Relaxed structures from a DFT study of these cases:
- tetrakis(dimethylamido)zirconium adsorbed on a disordered RuO2 layer on Ru(0001), with 3.8 OH per nm² (a model of ruthenium's native oxide)
- the reaction O-H* + Zr(NMe2)4 → O-Zr(NMe2)3* + HNMe2 (Zr(NMe2)4 = tetrakis(dimethylamido)zirconium) on a disordered RuO2 layer on Ru(0001), with 3.8 OH per nm² (a model of ruthenium's native oxide)
- the reaction Zr(NMe2)4 → C8H23N4Zr* + H* (by C-H scission; Zr(NMe2)4 = tetrakis(dimethylamido)zirconium) on a disordered RuO2 layer on Ru(0001), with 3.8 OH per nm² (a model of ruthenium's native oxide)

They can include metastable forms and reference structures, such as a clean host or a free molecule. Learned potentials proposed many of the starting structures, and made any amorphous part.

A slab (C8H30N4O35Ru91Zr, net moment 1.6 μB), relaxed in r2SCAN+rVV10 with the first 25 atoms held:
169
Lattice="13.485 0 0 -6.7425 11.6784 0 0 0 32.5" pbc="T T F"
Ru 1.348 0.779 6
Ru 4.045 0.779 6
Ru 6.742 0.779 6
Ru 9.44 0.779 6
Ru 12.136 0.779 6
Ru 0 3.114 6
Ru 2.697 3.114 6
Ru 5.394 3.114 6
Ru 8.091 3.114 6
Ru 10.788 3.114 6
Ru -1.348 5.45 6
Ru 1.348 5.45 6
Ru 4.045 5.45 6
Ru 6.742 5.45 6
Ru 9.44 5.45 6
Ru -2.697 7.786 6
Ru 0 7.786 6
Ru 2.697 7.786 6
Ru 5.394 7.786 6
Ru 8.091 7.786 6
Ru -4.045 10.121 6
Ru -1.348 10.121 6
Ru 1.348 10.121 6
Ru 4.045 10.121 6
Ru 6.742 10.121 6
Ru 5.385 1.561 8.031
Ru 1.339 3.9 8.027
Ru 4.038 3.901 8.041
Ru 9.431 3.882 8.016
Ru -2.681 6.226 8.021
Ru -0.018 6.244 8.036
Ru 2.727 6.233 8.048
Ru -4.045 8.545 8.042
Ru 1.35 8.568 8.035
Ru 6.747 8.558 8.019
Ru -5.373 10.918 8.04
Ru -2.702 10.89 8.041
Ru 0.007 1.537 8.069
Ru 8.097 1.548 8.065
Ru 10.782 1.543 8.071
Ru 2.667 1.563 8.072
Ru -1.359 3.894 8.055
Ru 6.743 3.882 8.06
Ru 5.41 6.209 8.071
Ru 8.074 6.238 8.057
Ru -1.346 8.569 8.051
Ru 4.075 8.592 8.065
Ru -0.001 10.893 8.062
Ru 2.713 10.884 8.102
Ru 5.393 10.915 8.068
Ru 9.438 5.425 10.035
Ru 1.346 5.528 10.032
Ru 6.682 0.753 10.111
Ru 4.036 0.872 10.108
Ru 5.386 3.088 10.113
Ru 8.1 3.059 10.113
Ru 10.74 3.092 10.054
Ru -0.03 3.187 10.073
Ru 2.608 3.17 10.129
Ru 6.774 5.364 10.145
Ru -2.69 7.737 10.087
Ru 5.426 7.698 10.139
Ru -0.016 7.796 10.118
Ru 2.773 7.79 10.087
Ru 8.168 7.779 10.14
Ru -3.993 10.066 10.107
Ru 6.822 10.255 10.061
Ru 1.311 0.832 10.226
Ru 9.431 0.848 10.197
Ru 12.167 0.811 10.177
Ru -1.302 5.438 10.165
Ru 4.101 5.456 10.152
Ru 1.249 10.026 10.151
Ru -1.301 10.125 10.161
Ru 4.252 10.055 10.278
O 2.608 10.766 11.388
O -0.607 4.263 11.764
O -2.705 9.885 11.825
O 8.867 2.177 11.915
O 9.507 5.097 11.945
O 6.569 0.581 12.036
O 4.006 1.306 11.992
O 1.209 6.083 11.999
O 5.7 7.396 12.048
O 2.985 7.967 12.046
O 2.257 3.466 12.1
O 11.9 1.124 12.203
O 8.439 7.658 12.164
Ru 6.825 8.944 12.237
O 5.083 9.97 12.232
O 1.303 1.023 12.26
O 6.879 4.871 12.278
Ru -3.909 11.506 12.348
Ru 4.129 3.253 12.358
O 4.173 5.27 12.354
Ru 6.529 11.375 12.38
Ru 6.856 2.467 12.485
Ru -2.982 8.039 12.63
Ru -2.144 5.494 12.705
Ru -0.242 7.484 12.68
Ru 1.701 9.368 12.675
Ru -0.798 10.442 12.787
O -5.396 10.266 12.918
Ru 0.859 4.527 13.132
O 11.002 3.687 13.345
Ru 8.282 5.871 13.254
Ru 2.722 6.442 13.253
Ru 5.756 6.05 13.46
O 5.344 2.778 13.637
O -1.414 8.696 13.587
Ru 12.069 2.095 13.829
Ru 9.323 2.761 13.762
O -0.529 5.819 13.779
O -3.377 6.536 13.824
O 1.336 7.825 13.835
O 0.777 10.568 13.802
O -2.434 11.262 13.877
H 4.563 0.489 14.116
H 7.756 0.724 14.087
O 0.126 3.007 14.06
O 7.667 1.693 14.224
O 8.454 4.269 14.314
O 4.261 6.912 14.279
O 12.887 0.28 14.398
O 7.155 6.999 14.544
O 2.301 4.878 14.568
H 5.686 8.954 14.809
H 5.417 11.433 14.755
O 10.558 1.904 14.919
H 5.756 3.967 14.929
O 5.906 4.909 15.112
H -4.715 8.534 15.317
H 1.885 5.215 15.371
C 5.601 9.2 15.866
H 4.787 9.927 15.996
H -3.273 5.882 16.247
H 4.511 7.542 16.174
H 6.535 9.644 16.211
H 10.559 4.13 16.3
H -3.27 8.313 16.322
C -4.341 8.565 16.342
Zr 7.022 6.238 16.507
H 8.846 2.626 16.616
N 5.315 7.979 16.632
H -4.417 9.602 16.698
C 10.033 4.957 16.792
H 4.119 5.1 16.786
N 8.624 4.688 16.897
H 7.259 3.152 17.248
N 8.389 7.662 17.196
C 8.332 3.335 17.278
C 4.476 4.878 17.793
H 10.466 5.06 17.8
H 4.386 3.79 17.941
N 5.842 5.322 17.958
C 4.988 8.331 18.02
H 4.214 9.105 18.064
H 8.702 3.135 18.295
H 3.8 5.35 18.525
H 5.888 8.713 18.506
H 4.651 7.449 18.559
C 8.84 7.78 18.565
H -3.587 7.49 18.674
H -4.727 8.816 18.924
H 8.25 7.153 19.237
C 6.321 5.051 19.293
H 7.383 5.293 19.39
H 6.21 3.985 19.55
H 5.774 5.624 20.059

A slab (C6H23N3O35Ru91Zr, net moment 5.8 μB), relaxed in r2SCAN+rVV10 with the first 25 atoms held:
159
Lattice="13.485 0 0 -6.7425 11.6784 0 0 0 32.5" pbc="T T F"
Ru 1.348 0.779 6
Ru 4.045 0.779 6
Ru 6.742 0.779 6
Ru 9.44 0.779 6
Ru 12.136 0.779 6
Ru 0 3.114 6
Ru 2.697 3.114 6
Ru 5.394 3.114 6
Ru 8.091 3.114 6
Ru 10.788 3.114 6
Ru -1.348 5.45 6
Ru 1.348 5.45 6
Ru 4.045 5.45 6
Ru 6.742 5.45 6
Ru 9.44 5.45 6
Ru -2.697 7.786 6
Ru 0 7.786 6
Ru 2.697 7.786 6
Ru 5.394 7.786 6
Ru 8.091 7.786 6
Ru -4.045 10.121 6
Ru -1.348 10.121 6
Ru 1.348 10.121 6
Ru 4.045 10.121 6
Ru 6.742 10.121 6
Ru 5.386 1.562 8.028
Ru 1.344 3.896 8.033
Ru 6.744 3.874 8.045
Ru 9.421 3.878 8.026
Ru -2.677 6.224 8.019
Ru -0.019 6.24 8.037
Ru 2.724 6.233 8.045
Ru 8.083 6.244 8.039
Ru -4.043 8.547 8.042
Ru -1.349 8.568 8.047
Ru 1.348 8.568 8.033
Ru 6.749 8.561 8.02
Ru -5.373 10.917 8.04
Ru -2.707 10.892 8.04
Ru 0.008 1.537 8.074
Ru 8.096 1.548 8.071
Ru 10.781 1.537 8.074
Ru 2.671 1.565 8.077
Ru -1.357 3.892 8.058
Ru 4.044 3.899 8.057
Ru 5.4 6.219 8.055
Ru 4.074 8.597 8.066
Ru -0.005 10.894 8.061
Ru 2.71 10.882 8.095
Ru 5.39 10.92 8.072
Ru 9.44 5.423 10.023
Ru 1.343 5.526 10.031
Ru 6.676 0.751 10.108
Ru 4.045 0.871 10.119
Ru 8.105 3.034 10.149
Ru 5.388 3.088 10.115
Ru 10.738 3.088 10.056
Ru -0.025 3.182 10.08
Ru 2.625 3.172 10.148
Ru 6.768 5.401 10.089
Ru 4.092 5.465 10.143
Ru -2.694 7.725 10.082
Ru 5.416 7.705 10.134
Ru -0.019 7.795 10.113
Ru 2.767 7.792 10.086
Ru 8.164 7.779 10.137
Ru 1.243 10.026 10.144
Ru -3.993 10.06 10.107
Ru 6.82 10.258 10.061
Ru 1.314 0.828 10.228
Ru 9.43 0.849 10.209
Ru 12.172 0.817 10.191
Ru -1.305 5.438 10.18
Ru -1.307 10.123 10.152
Ru 4.245 10.066 10.281
O 2.593 10.75 11.395
O -0.63 4.219 11.778
O -2.738 9.828 11.831
O 8.959 2.149 11.869
O 9.506 5.017 11.916
O 6.545 0.549 12.03
O 4.034 1.303 12.009
O 1.195 6.051 11.991
O 2.963 7.936 12.048
O 2.289 3.433 12.097
O 6.761 5.156 12.077
O 5.6 7.488 12.061
O 11.942 1.153 12.233
O 8.432 7.641 12.175
Ru 6.816 8.962 12.239
O 5.086 10.007 12.231
O 1.333 1.019 12.26
O 4.141 5.263 12.339
Ru 4.171 3.229 12.396
Ru 6.539 11.394 12.382
Ru -3.888 11.499 12.35
Ru -3.006 7.968 12.628
Ru 7.057 2.308 12.739
Ru -2.156 5.428 12.711
Ru -0.271 7.436 12.671
Ru 1.677 9.322 12.655
Ru -0.827 10.376 12.756
O -5.386 10.27 12.913
Ru 0.858 4.49 13.134
Ru 8.222 5.822 13.149
Ru 2.693 6.414 13.259
Ru 5.682 6.113 13.419
O 11.039 3.714 13.566
O -1.442 8.639 13.591
O 5.453 2.741 13.656
O 8.079 3.892 13.798
O -0.534 5.776 13.778
O -3.431 6.432 13.802
O 1.3 7.795 13.826
O 0.746 10.508 13.786
Ru 12.094 2.058 13.932
Ru 9.487 2.583 13.887
O -2.437 11.22 13.879
O 0.183 2.946 14.035
H 4.582 0.438 14.123
H 7.905 0.399 14.14
O 7.891 1.377 14.313
O 4.216 6.917 14.296
O 12.899 0.209 14.419
O 7.155 7.015 14.459
O 2.311 4.833 14.552
H 5.722 3.934 14.783
H 5.429 11.353 14.766
O 10.68 1.832 15.143
O 5.827 4.869 15.059
H -4.848 9.333 15.292
H 1.931 5.149 15.381
H -3.818 7.902 15.453
C -4.382 8.645 16.016
H 10.719 4.284 16.141
H -2.912 6.035 16.313
Zr 7.195 5.957 16.255
H 4.402 6.832 16.559
H -3.7 9.244 16.63
H 8.779 2.847 16.814
C 10.296 5.082 16.764
N 8.08 8.024 16.813
N 8.861 4.963 16.869
H 7.114 9.808 17.284
C 8.429 3.691 17.422
H 7.329 3.626 17.451
C 4.565 6.592 17.615
H -2.721 5.012 17.755
N 5.908 6.096 17.836
C 7.522 8.919 17.786
H 3.814 5.84 17.9
H 4.363 7.498 18.208
H 6.736 8.428 18.355
H 8.788 3.548 18.451
H -5.181 9.283 18.465
C 6.149 5.744 19.216
H 7.172 5.388 19.354
H 5.462 4.956 19.559
H 6.005 6.607 19.885

A slab (H6O35Ru91, net moment 5.9 μB), relaxed in r2SCAN+rVV10 with the first 25 atoms held:
132
Lattice="13.485 0 0 -6.7425 11.6784 0 0 0 32.5" pbc="T T F"
Ru 1.348 0.779 6
Ru 4.045 0.779 6
Ru 6.742 0.779 6
Ru 9.44 0.779 6
Ru 12.136 0.779 6
Ru 0 3.114 6
Ru 2.697 3.114 6
Ru 5.394 3.114 6
Ru 8.091 3.114 6
Ru 10.788 3.114 6
Ru -1.348 5.45 6
Ru 1.348 5.45 6
Ru 4.045 5.45 6
Ru 6.742 5.45 6
Ru 9.44 5.45 6
Ru -2.697 7.786 6
Ru 0 7.786 6
Ru 2.697 7.786 6
Ru 5.394 7.786 6
Ru 8.091 7.786 6
Ru -4.045 10.121 6
Ru -1.348 10.121 6
Ru 1.348 10.121 6
Ru 4.045 10.121 6
Ru 6.742 10.121 6
Ru 5.386 1.56 8.025
Ru 1.344 3.895 8.034
Ru 6.745 3.875 8.046
Ru 9.422 3.876 8.025
Ru -2.676 6.224 8.021
Ru -0.02 6.24 8.037
Ru 8.083 6.243 8.034
Ru -4.042 8.547 8.042
Ru -1.349 8.567 8.046
Ru 1.351 8.567 8.034
Ru 6.746 8.56 8.02
Ru -5.374 10.916 8.038
Ru -2.707 10.892 8.039
Ru 0.007 1.538 8.073
Ru 8.098 1.548 8.069
Ru 10.783 1.537 8.074
Ru 2.672 1.569 8.079
Ru -1.356 3.893 8.061
Ru 4.042 3.899 8.058
Ru 2.727 6.237 8.05
Ru 5.4 6.219 8.056
Ru 4.072 8.595 8.067
Ru -0.005 10.893 8.059
Ru 2.712 10.883 8.094
Ru 5.391 10.918 8.074
Ru 9.44 5.42 10.019
Ru 1.343 5.525 10.027
Ru 6.678 0.75 10.102
Ru 4.044 0.87 10.115
Ru 8.103 3.034 10.147
Ru 5.391 3.086 10.109
Ru 10.739 3.087 10.058
Ru -0.025 3.185 10.082
Ru 6.767 5.396 10.088
Ru 4.094 5.465 10.149
Ru -2.694 7.725 10.087
Ru 5.423 7.702 10.141
Ru -0.019 7.796 10.11
Ru 2.773 7.794 10.1
Ru 8.162 7.776 10.129
Ru 1.246 10.029 10.14
Ru -3.99 10.058 10.107
Ru -1.306 10.125 10.148
Ru 6.823 10.256 10.062
Ru 1.316 0.829 10.217
Ru 9.435 0.85 10.208
Ru 12.174 0.815 10.196
Ru 2.624 3.175 10.16
Ru -1.307 5.439 10.183
Ru 4.25 10.061 10.284
O 2.599 10.751 11.391
O -0.612 4.23 11.785
O -2.759 9.825 11.832
O 8.989 2.164 11.869
O 9.505 5.052 11.924
O 6.547 0.54 12.017
O 4.023 1.31 11.997
O 1.178 6.061 11.987
O 2.281 3.439 12.109
O 6.749 5.053 12.07
O 5.635 7.459 12.062
O 8.442 7.63 12.146
O 2.979 7.925 12.079
O 1.326 1.014 12.247
O 11.933 1.143 12.234
Ru 6.818 8.948 12.243
O 5.086 9.991 12.232
Ru 4.169 3.244 12.392
O 4.123 5.286 12.374
Ru 6.535 11.382 12.378
Ru -3.892 11.503 12.353
Ru -3.02 7.969 12.646
Ru 1.677 9.326 12.641
Ru 7.056 2.303 12.707
Ru -2.166 5.452 12.725
Ru -0.3 7.453 12.668
Ru -0.835 10.374 12.751
O -5.388 10.268 12.893
Ru 8.18 5.799 13.15
Ru 0.864 4.521 13.15
Ru 2.638 6.42 13.258
Ru 5.728 6.042 13.448
O 11.032 3.721 13.548
O 5.459 2.711 13.586
O -1.453 8.652 13.596
O 8.058 3.895 13.803
O -0.541 5.798 13.785
O -3.442 6.445 13.81
O 1.27 7.806 13.813
O 0.745 10.512 13.765
Ru 12.1 2.069 13.919
Ru 9.491 2.596 13.892
O -2.44 11.221 13.856
O 0.176 2.972 14.018
H 4.573 0.428 14.143
H 7.917 0.401 14.123
O 7.902 1.382 14.274
O 7.184 6.937 14.33
O 12.951 0.261 14.4
O 4.222 6.99 14.452
O 2.262 4.885 14.604
H 6.158 4.115 14.915
H 5.567 11.39 14.869
O 5.562 4.876 14.953
O 10.688 1.837 15.121
H 4.179 6.526 15.303
H 1.819 5.2 15.405

A slab (C6H23N3O35Ru91Zr, net moment 5.6 μB), relaxed in r2SCAN+rVV10 with the first 25 atoms held:
159
Lattice="13.485 0 0 -6.7425 11.6784 0 0 0 32.5" pbc="T T F"
Ru 1.348 0.779 6
Ru 4.045 0.779 6
Ru 6.742 0.779 6
Ru 9.44 0.779 6
Ru 12.136 0.779 6
Ru 0 3.114 6
Ru 2.697 3.114 6
Ru 5.394 3.114 6
Ru 8.091 3.114 6
Ru 10.788 3.114 6
Ru -1.348 5.45 6
Ru 1.348 5.45 6
Ru 4.045 5.45 6
Ru 6.742 5.45 6
Ru 9.44 5.45 6
Ru -2.697 7.786 6
Ru 0 7.786 6
Ru 2.697 7.786 6
Ru 5.394 7.786 6
Ru 8.091 7.786 6
Ru -4.045 10.121 6
Ru -1.348 10.121 6
Ru 1.348 10.121 6
Ru 4.045 10.121 6
Ru 6.742 10.121 6
Ru 5.386 1.565 8.029
Ru 1.338 3.897 8.027
Ru 6.748 3.874 8.047
Ru 9.423 3.879 8.035
Ru -2.675 6.217 8.032
Ru -0.029 6.239 8.041
Ru 2.723 6.238 8.046
Ru 8.088 6.243 8.04
Ru -4.042 8.545 8.044
Ru -1.354 8.563 8.042
Ru 1.348 8.566 8.031
Ru 6.746 8.557 8.013
Ru -5.365 10.916 8.03
Ru -2.707 10.894 8.034
Ru 0.012 1.539 8.072
Ru 10.78 1.531 8.089
Ru 2.67 1.561 8.069
Ru 8.101 1.551 8.083
Ru -1.356 3.899 8.064
Ru 4.045 3.901 8.052
Ru 5.395 6.224 8.055
Ru 4.071 8.598 8.069
Ru -0.003 10.899 8.058
Ru 2.715 10.889 8.095
Ru 5.388 10.914 8.058
Ru 9.434 5.411 10.043
Ru 1.343 5.522 10.022
Ru 6.83 10.202 10.028
Ru 6.667 0.749 10.106
Ru 4.039 0.867 10.11
Ru 5.38 3.09 10.116
Ru 10.739 3.089 10.071
Ru -0.022 3.176 10.079
Ru 2.626 3.171 10.121
Ru 6.758 5.407 10.077
Ru 4.079 5.467 10.143
Ru -2.697 7.716 10.089
Ru 5.422 7.723 10.138
Ru -0.028 7.803 10.106
Ru 2.767 7.799 10.09
Ru 8.157 7.789 10.136
Ru -3.961 10.048 10.117
Ru 1.247 10.027 10.133
Ru -1.304 10.126 10.123
Ru 1.313 0.814 10.221
Ru 12.178 0.849 10.185
Ru 9.42 0.858 10.244
Ru 8.113 3.038 10.17
Ru -1.307 5.439 10.261
Ru 4.24 10.079 10.28
O 2.579 10.747 11.398
O -0.637 4.178 11.805
O 8.872 2.143 11.921
O -2.826 9.759 11.873
O 6.486 0.529 12.014
O 4.001 1.315 11.987
O 9.46 4.978 11.95
O 6.685 5.126 12.035
O 1.165 6.04 11.98
O 12.037 1.22 12.12
O 2.302 3.462 12.091
O 5.603 7.51 12.075
O 2.947 7.959 12.065
O 1.358 1.034 12.243
O 8.441 7.631 12.157
Ru 6.825 8.98 12.242
O 5.108 10.035 12.214
Ru 4.169 3.249 12.388
O 4.098 5.306 12.362
Ru 6.558 11.431 12.355
Ru -3.887 11.49 12.358
Ru -0.335 7.392 12.648
Ru 1.623 9.333 12.637
Ru 6.946 2.329 12.668
Ru -3.022 7.887 12.654
Ru -0.894 10.344 12.742
Ru -2.211 5.291 12.796
O -5.388 10.269 12.927
Ru 0.883 4.496 13.139
Ru 8.119 5.8 13.133
Ru 2.621 6.45 13.243
Ru 5.68 6.096 13.442
O -1.468 8.605 13.593
O 5.344 2.642 13.677
O 10.94 3.532 13.785
O 7.858 3.946 13.759
O -0.56 5.734 13.798
O -3.474 6.372 13.824
O 1.224 7.806 13.805
O 0.685 10.516 13.765
O -2.444 11.242 13.875
Ru 9.239 2.631 14.042
O 0.253 3.013 13.998
H 7.778 0.429 14.084
H 4.604 0.466 14.069
Ru 12.283 1.899 14.123
O 12.988 0.198 14.227
O 10.441 0.973 14.272
O 7.66 1.39 14.32
O 7.162 6.916 14.36
O 4.185 7.056 14.462
O 2.265 4.919 14.611
H 5.557 3.978 14.677
O 5.488 4.913 14.948
H 4.141 6.517 15.268
H 1.777 5.284 15.362
H 10.415 4.83 15.776
H 2.531 10.073 15.807
H 8.698 5.19 15.985
N 9.185 3.139 16.111
H -1.136 4.239 16.078
Zr 10.477 1.39 16.164
N -0.971 2.137 16.246
H 7.096 3.479 16.23
H 0.97 1.291 16.344
C 9.521 4.553 16.326
H 0.496 3.639 16.389
H 13.146 0.143 16.604
C -0.563 3.493 16.626
H 7.594 1.83 16.654
C 7.867 2.883 16.727
C -0.016 1.166 16.803
C 2.638 10.151 16.89
H 3.314 9.352 17.222
H 1.651 9.968 17.337
N 3.146 11.458 17.253
H 9.676 4.735 17.396
H -0.701 3.642 17.703
H 7.913 3.177 17.781
H 0.074 1.32 17.884
C 3.325 11.647 18.677
H 10.468 0.976 18.89
H 4.037 10.929 19.108
H 2.379 11.563 19.23

A slab (C6H23N3O35Ru91Zr, net moment 5.6 μB), relaxed in r2SCAN+rVV10 with the first 25 atoms held:
159
Lattice="13.485 0 0 -6.7425 11.6784 0 0 0 32.5" pbc="T T F"
Ru 1.348 0.779 6
Ru 4.045 0.779 6
Ru 6.742 0.779 6
Ru 9.44 0.779 6
Ru 12.136 0.779 6
Ru 0 3.114 6
Ru 2.697 3.114 6
Ru 5.394 3.114 6
Ru 8.091 3.114 6
Ru 10.788 3.114 6
Ru -1.348 5.45 6
Ru 1.348 5.45 6
Ru 4.045 5.45 6
Ru 6.742 5.45 6
Ru 9.44 5.45 6
Ru -2.697 7.786 6
Ru 0 7.786 6
Ru 2.697 7.786 6
Ru 5.394 7.786 6
Ru 8.091 7.786 6
Ru -4.045 10.121 6
Ru -1.348 10.121 6
Ru 1.348 10.121 6
Ru 4.045 10.121 6
Ru 6.742 10.121 6
Ru 5.385 1.565 8.029
Ru 1.338 3.897 8.028
Ru 6.747 3.875 8.048
Ru 9.423 3.879 8.034
Ru -2.675 6.217 8.032
Ru -0.029 6.239 8.041
Ru 2.723 6.238 8.047
Ru 8.088 6.243 8.04
Ru -4.041 8.545 8.044
Ru -1.353 8.563 8.042
Ru 1.348 8.566 8.032
Ru 6.746 8.557 8.012
Ru -5.365 10.916 8.03
Ru -2.707 10.894 8.034
Ru 0.012 1.54 8.072
Ru 10.78 1.531 8.088
Ru 2.67 1.561 8.069
Ru 8.101 1.551 8.081
Ru -1.356 3.899 8.064
Ru 4.045 3.901 8.052
Ru 5.395 6.224 8.055
Ru 4.07 8.598 8.07
Ru -0.003 10.899 8.058
Ru 2.715 10.889 8.096
Ru 5.388 10.913 8.057
Ru 9.434 5.411 10.042
Ru 1.343 5.522 10.024
Ru 6.83 10.201 10.027
Ru 6.667 0.749 10.105
Ru 4.039 0.867 10.111
Ru 5.38 3.09 10.117
Ru 10.739 3.089 10.07
Ru -0.022 3.176 10.079
Ru 2.626 3.171 10.122
Ru 6.757 5.408 10.077
Ru 4.08 5.467 10.144
Ru -2.696 7.717 10.088
Ru 5.422 7.724 10.139
Ru -0.027 7.803 10.107
Ru 2.767 7.799 10.092
Ru 8.157 7.789 10.134
Ru -3.961 10.048 10.116
Ru 1.247 10.027 10.135
Ru -1.304 10.126 10.123
Ru 1.313 0.814 10.223
Ru 12.177 0.85 10.182
Ru 9.42 0.858 10.242
Ru 8.111 3.04 10.164
Ru -1.307 5.438 10.26
Ru 4.24 10.079 10.28
O 2.579 10.747 11.398
O -0.637 4.177 11.806
O 8.871 2.148 11.919
O 9.46 4.98 11.95
O -2.822 9.759 11.871
O 6.486 0.528 12.013
O 4.001 1.316 11.989
O 6.684 5.126 12.036
O 1.167 6.037 11.982
O 12.045 1.225 12.115
O 2.3 3.462 12.094
O 5.603 7.511 12.075
O 2.947 7.956 12.067
O 1.359 1.037 12.244
O 8.444 7.632 12.155
Ru 6.826 8.98 12.242
O 5.109 10.036 12.215
Ru 6.561 11.433 12.35
Ru 4.167 3.249 12.392
O 4.098 5.305 12.367
Ru -3.886 11.49 12.357
Ru -0.333 7.391 12.649
Ru 1.625 9.333 12.641
Ru 6.942 2.33 12.665
Ru -3.021 7.888 12.653
Ru -0.892 10.343 12.743
Ru -2.211 5.295 12.795
O -5.387 10.269 12.925
Ru 0.88 4.494 13.145
Ru 8.12 5.801 13.133
Ru 2.622 6.448 13.247
Ru 5.681 6.096 13.444
O -1.466 8.605 13.594
O 5.346 2.645 13.679
O 10.938 3.537 13.774
O 7.858 3.946 13.76
O -0.562 5.736 13.798
O -3.475 6.374 13.824
O 1.225 7.805 13.807
O 0.687 10.515 13.768
O -2.443 11.242 13.874
Ru 9.243 2.627 14.014
O 0.245 3.016 14.014
H 7.779 0.422 14.069
H 4.605 0.467 14.067
Ru 12.274 1.896 14.125
O 12.987 0.195 14.223
O 10.44 0.978 14.239
O 7.665 1.385 14.307
O 7.162 6.922 14.357
O 4.187 7.052 14.47
O 2.266 4.916 14.614
H 5.589 3.983 14.687
O 5.502 4.916 14.956
H 4.146 6.504 15.27
H 1.783 5.278 15.368
H 4.691 10.56 15.614
H 10.168 4.961 15.735
H 3.289 9.525 15.885
H 8.432 5.061 16.049
N 9.226 3.107 16.09
H -1.46 4.151 16.144
Zr 10.463 1.338 16.154
N -0.985 2.091 16.244
H 1.058 1.548 16.285
H 7.109 2.977 16.29
H 0.254 3.79 16.344
C 9.357 4.547 16.328
C 4.016 10.174 16.391
H -0.065 0.205 16.525
C -0.755 3.486 16.639
H 7.957 1.513 16.741
C 0.111 1.255 16.753
C 8.019 2.612 16.774
H 4.622 9.556 17.066
N 3.358 11.261 17.113
H 9.553 4.73 17.391
H 1.62 10.169 17.607
H -0.846 3.592 17.726
H 0.195 1.387 17.837
H 8.032 2.942 17.818
C 2.398 10.784 18.081
H 1.909 11.619 18.59
H 2.884 10.168 18.85
